Calculated properties

formula; system; theory; remark; alloy formation energy referenced to the corresponding MoS2 and TaS2 sheets [meV atom⁻¹]
TaMoS4; ultrathin sheet; MACE-MPA-0 (machine-learned potential); doubtful: the cell and its end members may not have kept one structure; 7.429